* a-InGaO (In:Ga = 3:1), In atom (bonded to 6 O at 2.09 to 2.38 Å) (the lower in coupling of 2 such), defect-free, quenched sample 8: LAK on r2SCAN geometries (remark: such values missed their lab check, which had only other elements; a learned potential made the glass) ¹¹⁵In quadrupolar coupling constant C_Q -211 MHz
* bare Ir(111), band of the symmetric C-H stretch of CH3 bonded to C (the higher in wavenumber of 2 such; one mode per cell) at the reacting site after the step ZnEt2 → ZnEt* + Et*, 1.0 nm² cell: r2SCAN+rVV10 (remark: not checked against measurements; noisy force constants; the product may have lower forms) IR band intensity per simulation cell (electric field along the surface normal) 2.5 km/mol